## Mg<sub>2</sub>AlNbO<sub>6</sub> (R3), Au at the Mg position (Au<sub>Mg</sub>) (site 1 of 2), with 25% gold
MS2 results
net spin moment of the cell: 1 μB
largest spin moment on one atom: 0.482 μB

## LaAl<sub>2</sub>Pb<sub>2</sub> (P-3m1)
PBE results
volume: 29.0 Å³ per atom